[PET-OMat-S (machine-learned potential)] FeCoPdCu (space group Pmmm): wavenumber of the lowest-lying optical phonon at the Brillouin zone centre (negative if imaginary) = 130.2 1/cm
[PET-MAD-S 1.6 (machine-learned potential)] hexagonal niobium molybdenum nitride (NbMo3N4) (space group P-6m2): K0 = 264 GPa
[PBEsol] tetragonal strontium hafnium tin oxide (Sr2HfSnO6) (space group I4/m), +3% biaxial strain in the (001) plane: unit-cell edge length a = 5.869 angstrom, lattice parameter c = 8.088 angstrom, mass per unit volume = 6.776 g/cm3, ⟨dNN⟩ = 2.177 angstrom, shortest Hf–neighbor distance in the first coordination shell = 2.026 angstrom, distance from hafnium to the furthest atom in its first coordination sphere = 2.100 angstrom
[PBEsol] monoclinic C3GeO8 (space group C2): conduction-band effective mass = 0.87 m_e
[LDA] monoclinic scandium indium nitride (Sc2InN3) (space group C2/m) (remark: doubtful: it includes the strain energy of another functional's geometry): enthalpy of formation = -1.55 eV atom⁻¹
[GLLB-SC] geikielite (MgO3Ti) (space group R-3) (remark: doubtful): conduction-band effective mass = 4.17 m_e
[MACE-MPA-0 (machine-learned potential)] rhombohedral Li2NbO6Sb (space group R3): atomic volume = 11.8 A^3/atom
[PET-MAD-S 1.6 (machine-learned potential)] B2 AlNi (space group Pm-3m), +4.5% biaxial strain in the (111) plane, other dimensions held (remark: without LO-TO splitting): highest phonon wavenumber at q = 0 (without LO–TO splitting) = 295 1/cm
[r2SCAN] PtPd2NiSi4 (space group Pm), +1% biaxial strain in the (001) plane: density of states within about 0.2 eV of the Fermi energy = 0.239 states/eV per atom
[vdW-DF-C09] MgNiTi2O6 (space group R3), at 5 GPa: net magnetic moment μ = 0.20 Bohr magnetons per atom
[HSE06] MgH2O2, sheet: calculated Eg^dir = 4.666 eV
[PBEsol] rhombohedral SSe4Zn5 (space group R3m), +0.5% biaxial strain in the (0001) plane: atomic volume = 21.8 A^3/atom